Calculated properties

When an O vacancy with added NH near the interface of amorphous Al2O3 on β-Ga2O3(-201) (1.1 Å into the β-Ga2O3 from interface 1) is calculated with r2SCAN (remark: one site in one model; this method missed its lab check), the N-H bond length, charge state 0 is 1.022 angstrom, the harmonic N-H stretch wavenumber, charge state 0 is 3305 1/cm, the N-H stretch wavenumber with anharmonic correction, charge 0 is 3089 1/cm, the harmonic vibrational frequency of the N-D stretch, charge 0 is 2415 1/cm and the anharmonically corrected N-D stretch wavenumber for charge state 0 is 2300 1/cm.
When an interfacial N dangling bond backed by three Ga, with H added, in Si<sub>3</sub>N<sub>4</sub>/GaN(1-100) (within GaN, 0.8 Å from interface no. 1) is calculated with r2SCAN (remark: one site in one model; this method missed its lab check), the N-H bond length, charge state 0 is 1.022 angstrom, the harmonic N-H stretch wavenumber, charge state 0 is 3411 1/cm, the N-H stretch wavenumber with anharmonic correction, charge 0 is 3260 1/cm, the harmonic vibrational frequency of the N-D stretch, charge 0 is 2492 1/cm and the anharmonically corrected N-D stretch wavenumber for charge state 0 is 2411 1/cm.